Calculated properties

Calculations on one Se guest atom on free-standing monolayer h-BN containing a four-atom pore (one N site and its three neighbours) with 6 rim O substituents (in the landing configuration) with r2SCAN+rVV10 yield a distance from the sheet's mid-plane of 2.38 Å, a Bader charge of Se of 0.01 e, a magnetic moment in the PAW sphere of Se of 1.12 μB, a shortest distance from the guest Se to the sheet's O of 3.31 Å, a shortest distance from the guest Se to the sheet's B of 3.51 Å and a largest displacement of an atom of the sheet of 0.13 Å.
With r2SCAN-D4/SMD//B3LYP-D4, we obtain for the aqueous cleavage of the Hf-O bond of Hf(OSiH3)2(OH)-OSiH3 (a cluster model of a silicate of Hf) by water (hydrolysis in pure water, 3 additional explicit water molecules) (remark: this method missed its lab check; the metal has fewer neighbors than in many solids, so may react far more easily than its film; the metal may hold too few waters; ωB97M-V's barriers on metals are below measured ones; forms with a further bridge, which can be much lower, were left out) a Gibbs energy barrier at 25 °C (largest rise from the reactants or any minimum reached first) of 55.2 kJ/mol and a log10 of the Eyring rate per bond in s⁻¹ (25 °C, in pure water) of 3.1.
Calculations on Sr-substituted polar orthorhombic HfO2 with Sr on 3.12% of cation sites and 1.56% of the O sites vacant to compensate it ((001) film with εxx = εyy = +2% in the film plane, one Hf31SrO63 SQS supercell, homogeneous reversal, former spacer layers carrying the polarization afterwards and former polar layers acting as spacers) with r2SCAN+rVV10 (remark: not checked against measurements; the path passes a structure below both polar states) yield a switching barrier of 20.7 meV per formula unit.
Calculations on H interstitial near the nitrided SiO2/4H-SiC interface on the polar (0001) and (000-1) faces (depth 0.3 Å in a-SiO2 from interface 2, C-face 4H-SiC(000-1)/nitrided SiO2, binds to 1 N in charge state +1 and to 1 C in charge state -1) with TASK (remark: one site in one model; a metastable level in HSE06; includes a wider rearrangement of the stack; its rebonding leaves an atom further out short of a bond; the same calculation in HSE06 missed its lab check) yield a transition level above valence band of 4H-SiC (+1/0) of 0.80 eV and a transition level above valence band of 4H-SiC (0/-1) of 1.22 eV.
With r2SCAN, we obtain for a Zn atom (bonded to 4 O; 3.15 Å from the defect) at an O vacancy (charge +2; the missing O was bonded to 2 Ga and 1 Zn; nearest metals Zn at 1.7 Å, Ga at 2.2 Å, Ga at 2.6 Å, Ga at 3.1 Å and Zn at 3.1 Å) in a-GaZnO (Ga:Zn = 2:1) (remark: not checked against measurements; a learned potential made the glass; includes a lasting rearrangement of the glass; without the cell's charged background, about 0.2 eV higher per unit of positive charge; with the core hole its sign may differ) an initial-state Zn 1s binding-energy shift (relative to its element's mean in the defect-free film) of 0.20 eV and an initial-state Zn 1s binding-energy shift (relative to the same atom without the defect) of -0.06 eV.
With ωB97M-V/C-PCM//B3LYP-D4, we obtain for Si-O bond cleavage in Si(OH)2F-OH by H2PO4⁻ in aqueous solution (extra explicit waters: 3, etchant: 1 M, mechanism: associative) (remark: this method missed its lab check) a Gibbs energy of the reactant complex relative to the separated reactants (25 °C) of -10.6 kJ/mol, a Gibbs energy of the first transition state relative to the separated reactants (Si-O forms, 25 °C) of 11.9 kJ/mol, a Gibbs energy of the intermediate relative to the separated reactants (adduct, 25 °C) of -2.1 kJ/mol, a Gibbs energy of the second transition state relative to the separated reactants (Si-O breaks and H transfer, 25 °C) of 23.5 kJ/mol and a Gibbs energy of the product complex relative to the separated reactants (25 °C) of -9.0 kJ/mol.
With r2SCAN, we obtain for BAs (F-43m) with Si on 1.56% of the B sites (5.7×10²⁰ cm⁻³) (periodic array of neutral dopants, at the undoped r2SCAN lattice, no spin-orbit coupling) (remark: the same calculation in HSE06 missed its lab check) a calculated change in the band gap on doping (between the host-like band edges) of -0.044 eV.
With PBEsol, we obtain for the band of the Si-O stretch of O bonded to Hf and Si (mixed with the symmetric Hf-O stretch of O bonded to Hf and Si; the highest in wavenumber of 3 such; one mode per cell) at the reacting site after the step O-H* + (O)2HfCl2* → (O)3HfCl* + HCl (earlier: HfCl4 binds at O-H and loses Cl as HCl, then the grafted group loses Cl as HCl to another O-H) on amorphous SiO2 surface with 4.1 OH groups per nm² (1.5 nm² supercell) (remark: one small patch, and a learned potential made the glass; the product may have lower forms) a mean length of the stretching bonds of 1.621 Å.
Calculations on an O atom (neighbours Ga at 1.81 Å (which has 4 O), Zn at 1.96 Å (4 O), Zn at 2.13 Å (6 O)) in a-GaZnO (Ga:Zn = 5:1) (defect-free, melt-quenched sample 5, broadened by 1 eV, energy scale aligned to the experimental peak of ZnO) with LAK with a full core hole on r2SCAN geometries (remark: not checked against measurements; a learned potential made the glass) yield a peak cross-section of the O K-edge absorption (1st of 4 peaks) of 0.93 Mb, a peak cross-section of the O K-edge absorption (2nd of 4 peaks) of 0.93 Mb, a peak cross-section of the O K-edge absorption (3rd of 4 peaks) of 0.54 Mb and a peak cross-section of the O K-edge absorption (4th of 4 peaks) of 0.35 Mb.
Calculations on Zr on La's site in hexagonal La2O3 (P-3m1) (charge 0, spin 1/2, about Cs symmetry, nucleus: La with 7 O at 2.37 to 2.78 Å, 3.53 Å from the atom with the most spin, mean of 2 alike) with PBEsol on HSE06 geometries (remark: this charge is never the stable one) yield a net spin on the atom (in its Voronoi cell) of 0.030 electrons.
Calculations on a complex of Zn replacing Cu and Zn replacing Cu (ZnCu–ZnCu) in Cu2O (Pn-3m) (charge 0, atom: O with 3 Cu at 1.82 to 1.89 Å and 1 Zn at 1.96 Å, 2.0 Å from the defect) with r2SCAN ΔSCF (remark: such values missed their lab check) yield an initial-state part of the O 1s shift (relative to the perfect crystal) of -0.31 eV.
Calculations on P migration by the interstitial mechanism in W (Pm-3n) with r2SCAN + harmonic transition-state theory (remark: not checked against measurements; most of the impurity would be trapped at vacancies, so a measured diffusivity would be lower) yield a log10 of the diffusivity in m²/s (100 °C) of -11.9, a log10 of the diffusivity in m²/s (400 °C) of -9.3, a log10 of the diffusivity in m²/s (800 °C) of -8.1, an activation energy of diffusion (Arrhenius slope at 400 °C) of 0.44 eV and a log10 of the diffusion prefactor D0 in m²/s (400 °C) of -6.1.
With LDA, we obtain for Ca-substituted polar orthorhombic HfO2 with Ca on 6.25% of cation sites and 3.12% of the O sites vacant to compensate it ((001) film with εxx = εyy = -2% in the film plane, one Hf30Ca2O62 SQS supercell, homogeneous reversal, former spacer layers carrying the polarization afterwards and former polar layers acting as spacers) (remark: not checked against measurements) a switching barrier of 70.5 meV per formula unit, an energy of the reversed state relative to the start, with the dopants left in place of 57.5 meV per formula unit and a spontaneous polarization (half the charge switched along c) of 53.7 μC/cm².
Calculations on an O atom (bonded to 1 In and 3 Ga at 1.90 to 2.26 Å) in a-InGaO (In:Ga = 1:5) (non-defective cell, melt-quench realization 7) with r2SCAN with semicore states (remark: such values missed their lab check; a learned potential made the glass; the sign means little, as η is near 1) yield a quadrupole coupling C_Q of ¹⁷O of -2.49 MHz.
With LC-ωPBE-D3(BJ)/SMD//B3LYP-D4, we obtain for the aqueous cleavage of the Si-N bond of Si(SiH3)3-NHSiH3 (a cluster model of silicon-rich nitride) by OH⁻ (3 further explicit waters, etchant at 1 mol/L, associative path) (remark: this method missed its lab check; ωB97M-V's Si-N barriers are far below those from measured etch rates) a Gibbs energy barrier at 25 °C (largest rise from the reactants or any minimum reached first) of 65.3 kJ/mol and a log10 of the Eyring rate per bond in s⁻¹ (25 °C, 1 mol/L of etchant) of 1.3.
Calculations on Zn replacing Hf (ZnHf) in zircon-type HfSiO4 (μ_tot(q = +1) = 1 μB, μ_tot(q = 0) = 0 μB) with DD-r2SCAN (remark: the same atoms are lower as another defect; from an extrapolated curve; such barriers missed their lab check, and real ones can be far lower) yield a classical capture barrier from the configuration-coordinate curves (hole capture at charge 0) of 0.00 eV and a Marcus capture barrier (hole capture at charge 0) of 0.01 eV.